When the recoil ejection of Si from the surface of (111) face of silicon with one hydrogen atom bonded to each outermost atom (kick along the outward normal to the Si atom, which has 4 Si-Si bonds to the surface and lies 2.26 Å below the highest atom, 1.15 nm² cell at 0 K) is calculated with r2SCAN, the mean length of its Si-Si bonds to the surface (before the kick) is 2.35 Å.